According to HSE06 hybrid DFT, an O atom (bonded to 2 Si at 1.61 to 1.63 Å with an angle of 147°; 2.5 Å from the defect's centre; 1.0 Å into the amorphous SiO2 from the Si0.75Ge0.25/SiO2 interface at the channel's upper face) at an O vacancy with added F (charge +1; at the Si0.75Ge0.25/SiO2 interface at the channel's upper face) in a stack of Si0.75Ge0.25(001) channel strained to Si with HfO2/SiO2 as gate dielectric (remark: one small model of the interface; the alloy is an ordered stand-in) has a net charge on O from ground-state IAO population analysis of -0.89 e.
According to HSE06 hybrid DFT, an O atom (bonded to 2 Si at 1.63 to 1.64 Å with an angle of 149°; 2.0 Å from the defect's centre; at the Si/SiO2 interface at the channel's upper face) at a Si dangling bond (backed by two Si and one O) with added F (charge 0; 0.1 Å into the amorphous SiO2 from the Si/SiO2 interface at the channel's upper face) in a stack of Si(001) with a SiO2 interlayer under HfO2 (model 2) (remark: one small model of the interface) has a net charge on O from ground-state IAO population analysis of -0.90 e.
According to HSE06 on HSE06+D3(BJ) geometries, an O atom (bonded to 2 Al at 1.83 to 1.92 Å with an angle of 114°; 0.0 Å from the defect's centre; 1.7 Å into the amorphous Al2O3 from the interface) at an O dangling bond (backed by two Al) (charge 0; spin moment 1 μB; 1.7 Å into the amorphous Al2O3 from the interface) in a stack of amorphous Al2O3 on monolayer MoS2 (remark: one small model of the interface) has a net charge on O from ground-state IAO population analysis of -0.46 e.
At the HSE06 hybrid DFT level, an O atom (bonded to 3 Hf at 2.08 to 2.12 Å; 3.1 Å from the defect's centre; 2.4 Å into the amorphous HfO2 from the interface) at a Si dangling bond (backed by three Si) with added F (charge 0; 0.1 Å into the amorphous HfO2 from the interface) in a stack of HfO2 on Si(001) (remark: one small model of the interface) shows a net charge on O from ground-state IAO population analysis of -0.80 e.
According to HSE06 hybrid DFT, an O atom (bonded to 1 Si at 1.66 Å and 1 As at 1.80 Å with an angle of 115°; bonded to the added As; 1.0 Å into the amorphous Si3N4 from the interface) at a Si dangling bond (backed by two N and one O) with As in place of the Si (charge 0; 0.4 Å into the amorphous Si3N4 from the interface) in a stack of SiO2/Si3N4 (remark: one small model of the interface) has a net charge on O from ground-state IAO population analysis of -0.86 e.
According to HSE06 hybrid DFT, an O atom (bonded to 2 Si at 1.62 to 1.63 Å with an angle of 151°; 2.3 Å from the defect's centre; 0.3 Å into the amorphous Si4O5N2 from the interface) at interstitial H (charge +1; 1.3 Å into the Si from the interface) in a stack of Si4O5N2 on Si(001) (remark: one small model of the interface) has a net charge on O from ground-state IAO population analysis of -0.89 e.
At the HSE06 hybrid DFT level, an O atom (bonded to 2 Zn at 1.92 to 2.12 Å and 1 In at 2.12 Å; 5.1 Å from the defect's centre; 2.5 Å into the amorphous InGaZn4O7 from the interface) at N on O's site with added H (charge 0; 6.8 Å into the amorphous InGaZn4O7 from the interface) in a stack of amorphous HfO2 on amorphous InGaZn4O7 (remark: one small model of the interface) shows a net charge on O from ground-state IAO population analysis of -1.10 e.
According to HSE06 hybrid DFT, an O atom (bonded to 1 Ga at 1.88 Å, 2 Zn at 1.95 to 2.05 Å and 1 In at 2.31 Å; 5.3 Å from the defect's centre; 6.9 Å into the amorphous In3GaZn2O8 from the other interface) at an O vacancy with added 2 F (charge 0; 6.6 Å into the amorphous In3GaZn2O8 from the interface) in a stack of amorphous Al2O3 on amorphous In3GaZn2O8 (remark: one small model of the interface; includes a wider rearrangement of the stack) has a net charge on O from ground-state IAO population analysis of -1.02 e.